Calculated properties

SiI3OCH(CH3)2(a) → CH3CH(CH3)O(a) + SiI3(a) on the Si-terminated (111) surface of TiSi2 with the C54 structure by rev-vdW-DF2 (remark: this method missed its lab check; only an estimate, as no saddle converged) => activation energy from the adsorbed reactant 0.59 eV, ETS relative to the gas-phase reactant -0.25 eV
gaseous IF2, name: iodine difluoride by ωB97M-V//ωB97X-D3(BJ) => I(5p) character of the hole left by vertical ionisation 77 %, F(2p) character of the hole left by vertical ionisation 22 %, r_rms of the orbital vacated on vertical ionisation 1.5 Å
clean Ir(111), C atom (bonded to 2 H, C and Al, and to Ir of the surface) of intact adsorbed AlEt3, adsorbed at an areal density of 0.98/nm² by r²SCAN ΔSCF on r²SCAN+rVV10 geometries (remark: its lab check passed, but had no case like this; partly dissociated, with a bond stretched by over 18%) => C 1s binding energy (referenced to the Fermi level, calibrated to one measured line) 283.97 eV
r-TiO2 (rutile phase), (111) film clamped to the lattice of SnO2, space group Cc, the ideal rutile cell's axes a ≤ b by DFT (LDA) (remark: not checked against measurements; undoped rutile TiO2 comes out much too soft) => polar displacement parallel to a averaged over titanium sites 0.080 Å, avg. Ti polar shift ∥ b 0.080 Å, mean polar displacement Δ_Ti along c 0.085 Å
clean MgO(100), Si atom (bonded to 4 F, and to O of the surface) of intact adsorbed SiF4, adsorbed at an areal density of 0.71/nm² by r²SCAN on r²SCAN+rVV10 geometries => Si Bader charge (ground state) 3.26 e, final-state partial charge on Si from Bader analysis, including the charge of the core hole 3.51 e, gain in QTAIM electron population of the adsorbate due to the core hole (exaggerates the charge transfer) 0.29
amorphous InGaZnO4 of low density (4.75 g/cm³), O atom (bonded to 2 In and 1 Zn at 2.03 to 2.13 Å), defect-free, quenched sample 5 by LAK on r²SCAN geometries (remark: such values missed their lab check; a learned potential made the glass) => ¹⁷O C_Q 3.73 MHz
vitreous SiO2, one CO2 molecule, at the top of the barrier for crossing a ring of 8 Si and 8 O at one periodic cell's bottleneck, centred 2.31 Å from the nearest atom of the undisturbed structure, closest gas–glass contact C–O 2.62 Å by r²SCAN+rVV10 (remark: a learned potential made the glass) => harmonic wavenumber ν̃ of the 7th highest guest mode in a rigid glass matrix 170 1/cm, harmonic wavenumber ν̃ of the 8th highest guest mode in a rigid glass matrix 140 1/cm
clean α-Al2O3(0001) surface, surface Al atom (bonded to 3 O, and to I of the adsorbate; 0.5 Å above the adsorbate-free surface's top heavy atom) beside reacted HI (split into I (on Al) and H (on O)), adsorbed at an areal density of 0.73/nm² by HSE06 ΔSCF on r²SCAN+rVV10 geometries (remark: its lab check passed, but had no case like this; other products may be lower) => ΔEB(Al 2p3/2) relative to the substrate line -0.02 eV
reaction MoO2F2(g) + 3/2 Si2H6(g) → Mo(s) + SiF2(g) + 2 SiO(g) + 9/2 H2(g) by optB88-vdW//rev-vdW-DF2 (remark: this method missed its lab check, putting depositions too far uphill) => ΔEel for the reaction 1.85 eV, Gibbs reaction energy at 200 °C, all gases at 1 bar each -1.34 eV, Gibbs reaction energy at 300 °C, all gases at 1 bar each -1.95 eV, Gibbs reaction energy at 400 °C, all gases at 1 bar each -2.56 eV
ZrCp(NMe2)3 adsorbed on fluorinated wurtzite ZnO(10-10), with 11.9 F per nm², 0.50 intact molecules per nm² by r²SCAN+rVV10 (remark: not checked against measurements; the surface is metastable, as it has a lower form; a bond of the surface opens) => adsorption energy, negative when adsorption is favourable -2.74 eV
aqueous conversion of [Ni(C3H4N2)(OH)(H2O)4]⁺ (octahedral, triplet, ligand bound by 1 ring N, protonated at ring N) to [Ni(C3H3N2)(H2O)5]⁺ (octahedral, triplet, ligand bound by 1 ring N), balanced by liquid water; ligand, in any protonation state: pyrazole by ωB97M-V/SMD//B3LYP-D4 with 12 explicit outer waters and a learned potential's vibrations (remark: not checked against measurements; unsure by about 10 kJ/mol) => standard Gibbs free energy change at 25 °C 23.0 kJ mol⁻¹
gas-phase dissociation Si(nPr)(OMe) → Si(OMe) + nPr by CCSD(T)//ωB97X-D3(BJ) (remark: not checked against measurements) => bond dissociation energy at 0 K 2.99 eV